Simulation summary

Compound, Space group, Method, Result
monoclinic K₂MgPu₂Se₆, "C2/m, monoclinic", r²SCAN+rVV10, "band centre from the valence band top (filled shells, Se 4p) -1.69 eV"
trigonal CaSb₄Te₇, "P-3m1, trigonal", r²SCAN+rVV10, "band centre from the valence band top (filled shells, Te 5p) -2.70 eV"
monoclinic KNa₄SnSb₃, "P2₁/c, monoclinic", r²SCAN+rVV10, "band centre from the valence band top (filled shells, Sb 5s) -8.36 eV; electrons per atom (filled shells, Sb 5p) 4.2; band centre from the valence band top (filled shells, Sb 5p) -1.38 eV"
monoclinic NaCdSbS₃, "C2/c, monoclinic", r²SCAN, "band centre from the valence band top (filled shells, S 3p) -2.21 eV"
orthorhombic Rb₂CePd₃S₆, "Fmmm, orthorhombic", r²SCAN+rVV10, "band centre from the valence band top (filled shells, Pd 4d) -2.55 eV; electrons per atom (filled shells, S 3p) 4.6; band centre from the valence band top (filled shells, S 3p) -2.42 eV"
monoclinic GaICl, "C2/m, monoclinic", r²SCAN+rVV10, "band centre from the valence band top (filled shells, Cl 3p) -2.30 eV"
monoclinic Ba₅InSe₆, "C2/m, monoclinic", r²SCAN+rVV10, "band centre from the valence band top (filled shells, Se 4p) -1.98 eV"
orthorhombic RbY₂CuS₄, "Cmcm, orthorhombic", r²SCAN, "band centre from the valence band top (filled shells, S 3p) -2.97 eV"